Computed values

Task: estimate the r²SCAN+rVV10 result for K5AuO2I2 [Pbam].
Answer: bulk modulus 27 GPa

Task: estimate the r²SCAN+U result for tavorite-type lithium vanadium fluorophosphate.
Answer: bulk modulus 88 GPa

Task: estimate the DFT (r2SCAN) result for SrMgZnSi2 [I-4m2].
Answer: bulk modulus 62 GPa

Q: What does DFT (r2SCAN) give for Mg3Zn3As4 [Cm]?
A: The bulk modulus is 57 GPa.

Task: estimate the DFT (r2SCAN) result for TaRu₂P [Pnma, #62].
Answer: bulk modulus 277 GPa

Task: estimate the DFT (r2SCAN) result for La2PtCuGe4 [Amm2].
Answer: bulk modulus 97 GPa

Task: estimate the DFT (r2SCAN) result for LaRhGa₃ [Cmcm, #63].
Answer: bulk modulus 100 GPa

Task: estimate the r²SCAN+U result for Nd₂CoPtO₆ [P2₁/c, #14].
Answer: bulk modulus 180 GPa